crystal	symmetry	theory	theoretical VBM–CBM gap [eV]
ordered Nb0.5Ta0.5W0.5Mo0.5	Cmm2	PBEsol+DMFT	0.0
MgAu5	P-62m	LDA	0.0
ordered Mo0.5W0.5Se1.75S0.25	Cm	r2SCAN+rVV10+SOC	0.9
CaBa2F6	Immm	TASK	9.6